orthorhombic TlAg$_2$AsS$_4$ [I222], (010) surface plane, 6.8 Å slab
functional: SCAN+rVV10
remark: doubtful: it includes the strain energy of another functional's geometry
surface energy: 0.29 J/m²

triclinic NaSO$_4$ [P-1], (001) surface plane, 17.3 Å slab
functional: r²SCAN
surface energy: 0.27 J/m²

monoclinic La$_6$P$_5$S [C2/m], (010) surface plane, 12.6 Å slab
functional: optB88-vdW
remark: doubtful: it includes the strain energy of another functional's geometry
surface energy: 1.54 J/m²

tetragonal ZnCu$_2$Au [I4/mmm], (100) surface plane, 5.6 Å slab
functional: r²SCAN
surface energy: 1.37 J/m²